Simulation summary

## Rb2PaF7 (No. 15)
r2SCAN shifted to the HSE06 gap results
refractive index (589 nm, 6° from c): 1.54
refractive index along the b axis at 589 nm: 1.57
n(589 nm) nearly ⊥ bc: 1.58

## K3CeU2Te6 (C2/m)
r2SCAN+rVV10 shifted to the HSE06 gap results
n(589 nm) at 38° from the a axis: 2.26
refractive index for 589 nm light polarised at an angle of 37° to the b-axis: 2.41
refractive index (589 nm, 6° from c): 2.43

## C14H10N2O4S (No. 2)
r2SCAN+rVV10 shifted to the HSE06 gap results
n(589 nm) at 33° from the a axis: 1.72
refractive index for 589 nm light polarised at an angle of 28° to the b-axis: 1.88
refractive index (589 nm, 27° from c): 2.26

## Ba3NiTa2O9 (No. 164)
r2SCAN+U shifted to the HSE06 gap results
refractive index perpendicular to the c axis at 589 nm: 2.13
index of refraction for c-polarized light (589 nm): 2.12

## LiBaAuS2 (No. 13)
r2SCAN+rVV10 shifted to the HSE06 gap results
index of refraction for c-polarized light (589 nm): 2.33
refractive index at 589 nm normal to the bc plane: 2.52
refractive index along the b axis at 589 nm: 2.58

## Zn4MnTe5 (No. 8)
r2SCAN+rVV10 shifted to the HSE06 gap results
refractive index (589 nm, 30° from c): 2.95
n(589 nm) at 60° from the a axis: 2.97
refractive index for 589 nm light polarised at an angle of 10° to the b-axis: 2.97

## TlRe6Se8Cl3 (No. 2)
r2SCAN shifted to the HSE06 gap results
refractive index for 589 nm light polarised at an angle of 14° to the b-axis: 3.38
n(589 nm) at 19° from the a axis: 3.49
n (λ = 589 nm, E nearly ⊥ ab): 3.59

## K2ZrWN4 (No. 82)
r2SCAN shifted to the HSE06 gap results
refractive index perpendicular to the c axis at 589 nm: 2.39
index of refraction for c-polarized light (589 nm): 2.40

## Y6FeSi2S14 (P3)
r2SCAN shifted to the HSE06 gap results
refractive index perpendicular to the c axis at 589 nm: 2.48
index of refraction for c-polarized light (589 nm): 2.46

## RbLiReBr6 (No. 163)
r2SCAN+rVV10 shifted to the HSE06 gap results
refractive index perpendicular to the c axis at 589 nm: 1.99
index of refraction for c-polarized light (589 nm): 1.94

## SnF4 (No. 141)
r2SCAN shifted to the HSE06 gap results
refractive index perpendicular to the c axis at 589 nm: 1.58
index of refraction for c-polarized light (589 nm): 1.55

## NaTl2TiF6 (No. 139)
r2SCAN+U shifted to the HSE06 gap results
refractive index perpendicular to the c axis at 589 nm: 1.76
index of refraction for c-polarized light (589 nm): 1.78